DFT results

At the r2SCAN meta-GGA level, rhombohedral NiMn2Cr2Se6 (R-3, No. 148) shows a largest atom-resolved magnetic moment of 4.26 μ_B, a saturation magnetization of 0.76 T and an energy gain of the FM state over the most stable alternative spin configuration of -20 meV per magnetic atom.

At the r2SCAN meta-GGA level, TiFeCoGa (F-43m) shows an atomic volume of 11.9 Å^3/atom.